First-principles data

TiCu2Al [Fm-3m]; r²SCAN; electrical resistivity at 300 K 16 uOhm cm
Nb2TiAlC2 [P63mc]; r²SCAN; electrical resistivity at 300 K 27 uOhm cm
Mg$_{3}$ScAg$_{4}$ intermetallic [P4/mmm]; r²SCAN; electrical resistivity at 300 K 11 uOhm cm
infinite-layer CaCuO$_{2}$, (110)-plane biaxial strain: +1.6%, cell clamped out of plane; PBEsol; electrical resistivity at 300 K 7 uOhm cm
tantalum vanadium germanide Ta$_{2}$V$_{3}$Ge [R$\bar{3}$m]; PBEsol; electrical resistivity at 300 K 69 uOhm cm
tantalum zirconium tungsten carbide Ta$_{2}$ZrWC$_{2}$ [P3m1]; r²SCAN (remark: doubtful); electrical resistivity at 300 K 39 uOhm cm
calcium silver gallium silicide CaAgGa$_{2}$Si [Imm2], lattice parameters set to CaCuGa$_{2}$Si values; r²SCAN; electrical resistivity at 300 K 12 uOhm cm
TiMoNi intermetallic [I4mm]; PBEsol; electrical resistivity at 300 K 28 uOhm cm
zirconium tantalum carbide ZrTa$_{3}$C$_{4}$ [Pm$\bar{3}$m]; PBEsol; electrical resistivity at 300 K 17 uOhm cm
titanium nickel silicide TiNiSi$_{4}$ [P4/mmm], biaxially strained by -1.6% in the (100) plane; r²SCAN; electrical resistivity at 300 K 16 uOhm cm
Ta$_{2}$Ti$_{2}$GeSi [P4mm]; PBEsol; electrical resistivity at 300 K 18 uOhm cm
IrRu$_{7}$ intermetallic [Fm$\bar{3}$m]; r²SCAN; electrical resistivity at 300 K 9 uOhm cm
YPtP [P-6m2]; r²SCAN; electrical resistivity at 300 K 28 uOhm cm
zirconium titanium molybdenum nitride ZrTiMoN$_{3}$ [P312]; r²SCAN; electrical resistivity at 300 K 67 uOhm cm
KSrPdAg intermetallic [Amm2]; PBEsol; electrical resistivity at 300 K 29 uOhm cm
magnesium scandium oxide MgSc$_{2}$O [R3m]; PBEsol; electrical resistivity at 300 K 39 uOhm cm
Zr3Nb3Ir2 [Pmm2]; r²SCAN; electrical resistivity at 300 K 44 uOhm cm
Nb$_{5}$As$_{2}$P$_{3}$ [P$\bar{6}$m2]; r²SCAN (remark: doubtful); electrical resistivity at 300 K 27 uOhm cm
PtCu$_{2}$Al intermetallic [Pmm2]; r²SCAN; electrical resistivity at 300 K 7 uOhm cm
Zr$_{3}$Ti$_{3}$Ge$_{2}$P [P$\bar{6}$2m]; PBEsol (remark: doubtful); electrical resistivity at 300 K 43 uOhm cm
ScNi2B2 [C2/c], on the lattice of YNi2B2; PBEsol; electrical resistivity at 300 K 63 uOhm cm
HfZrMo$_{4}$ intermetallic [F$\bar{4}$3m]; PBEsol; electrical resistivity at 300 K 12 uOhm cm
barium copper phosphide BaCu$_{2}$P$_{4}$ [I4/mmm]; r²SCAN; electrical resistivity at 300 K 78 uOhm cm
TiIrCuAl intermetallic [F$\bar{4}$3m]; r²SCAN; electrical resistivity at 300 K 63 uOhm cm